compound, symmetry, case, theory, remark, substitution energy [eV]
In₂Al₂PSb₃, P1, "tellurium substituting for antimony (Te_Sb) (site 1 of 3), on 1 of 12 sublattice sites", DFT (r2SCAN), -, 0.39
MgPtCuIn, F4̄3m, "cobalt substituting for copper (Co_Cu), on 1 of 8 sublattice sites", DFT (r2SCAN), -, 0.33
InSnSb, R3m, "thallium substituting for indium (Tl_In) (site 1 of 2), on 1 of 8 sublattice sites", TM, doubtful: it includes the strain energy of another functional's geometry, 0.09
Hf₃FePt₁₂, P4/mmm, "zirconium substituting for hafnium (Zr_Hf) (site 1 of 2), on 1 of 6 sublattice sites", MACE-MPA-0 (machine-learned potential), -, 0.35
GeSi7, R-3m, "Mg substituting for Si (next to 6 Si), 1 in 28", hybrid DFT (HSE06), doubtful: it includes the strain energy of another functional's geometry, -0.08
elpasolite Cs₂NaLaCl₆, Fm3̄m, "potassium substituting for sodium (K_Na), on 1 of 4 sublattice sites", DFT (PBEsol), -, 0.13
ordered ZnS₀.₇₅Se₀.₂₅, P6₃mc, "antimony substituting for selenium (Sb_Se), on 1 of 6 sublattice sites", DFT (r2SCAN), -, 2.83
Y₂Pd₉Te, P4/mmm, "bismuth substituting for yttrium (Bi_Y), on 1 of 4 sublattice sites", DFT (r2SCAN), -, 2.69
L12 TiAl3, Pm-3m, "In substituting for Al, 1 in 24", DFT (PBEsol), -, 0.73
L12 VIr₃, -, "tin substituting for vanadium (Sn_V), on 1 of 8 sublattice sites", MACE-MPA-0 (machine-learned potential), -, 1.94
HfPt4S2Se8, -, "Br substituting for Se (site 6 of 8) in a sheet, 1 in 16", DFT (PBEsol), doubtful: this method may have relaxed the cell to another structure than the given one, 0.60
Ca₅PdGa₂, Fmmm, "indium substituting for gallium (In_Ga), on 1 of 8 sublattice sites", DFT (PBEsol), -, 0.23